{"formula": "Ir2 Mg1 Sn2", "sg": "Pmmn", "xc": "MS1", "DOS within ~0.2 eV of EF [states/eV per atom]": 0.403}
{"formula": "Y2SnC", "sg": "P63/mmc", "case": "-3.6% uniaxial strain along [11-20]", "xc": "r2SCAN meta-GGA", "mean lateral strain ε_lat [%]": 0.772}
{"formula": "Al4 S4 Si1", "sg": "Cc", "xc": "r2SCAN meta-GGA", "first-shell ⟨d⟩ at the Al site [Å]": 2.875}
{"formula": "Cr2 Fe1 O8 Sr1", "sg": "P3̄m1", "xc": "GGA-PBEsol", "lowest zone-center optical phonon frequency (negative if imaginary) [cm⁻¹]": -44.09}
{"formula": "Cd3 Se2 Te2 Zn1", "sg": "R3m", "xc": "Stillinger-Weber (force field)", "lowest zone-center optical phonon frequency (negative if imaginary) [cm⁻¹]": 40.92}
{"formula": "mercury sulfide", "sg": "P3₁21", "xc": "r2SCAN+D3(BJ)", "DOS within ~0.2 eV of EF [states/eV per atom]": 0.294}
{"formula": "Hf1 Se6 Te2 Zr3", "sg": "P3m1", "case": "under 4.5 GPa", "xc": "r2SCAN+rVV10", "DOS within ~0.4 eV of EF [states/eV per atom]": 0.201}
{"formula": "Co7 Nb1", "sg": "Fm3̄m", "xc": "r2SCAN meta-GGA", "DOS within ~0.2 eV of EF [states/eV per atom]": 0.753, "spin polarisation of the electronic states near the Fermi level [%]": -75.19, "maximum site-projected spin moment [μB]": 2.054}
{"formula": "Cs2 F6 Li1 Rh1", "sg": "P3̄m1", "xc": "GGA-PBEsol", "G_VRH [GPa]": 9.78, "E_Hill [GPa]": 26.14, "stiffness matrix element C11 [GPa]": 45.80, "stiffness matrix element C12 [GPa]": 20.03, "stiffness matrix element C13 [GPa]": 10.76}
{"formula": "F1 Lu1 O3 Sr2", "sg": "P4/nmm", "xc": "SevenNet-0+D3(BJ) (machine-learned potential)", "remark": "without LO-TO splitting", "highest-frequency Γ mode without LO–TO splitting [cm⁻¹]": 616}
{"formula": "Al3 Pt1 Ru2", "sg": "Cmmm", "xc": "GGA-PBEsol", "lowest zone-center optical phonon frequency (negative if imaginary) [cm⁻¹]": 111.7}
{"formula": "Cl1 I1 Sc1", "sg": "P1", "case": "(001) in-plane biaxial strain of -1.5%", "xc": "r2SCAN+D3(BJ)", "d_max from Cl to its first coordination shell [Å]": 2.756, "lattice strain Δd/d0 of the (001) planes [%]": 0.881}
{"formula": "Al1 Ge2 Pd7", "sg": "I4/mmm", "xc": "BEEF-vdW", "DOS within ~0.2 eV of EF [states/eV per atom]": 0.315}
{"formula": "barium copper sulfur fluoride", "sg": "P4/nmm", "xc": "PET-OMat-S (machine-learned potential)", "volume [Å³/atom]": 19}
{"formula": "Au1 Rb1 Se1", "sg": "Cmcm", "case": "(001) in-plane biaxial strain of -1%", "xc": "GGA-PBEsol", "remark": "without LO-TO splitting", "highest-frequency Γ mode without LO–TO splitting [cm⁻¹]": 235}
{"formula": "Co2Pt2Fe", "sg": "Imm2", "xc": "PBEsol+DMFT", "computed band gap [eV]": 0.0}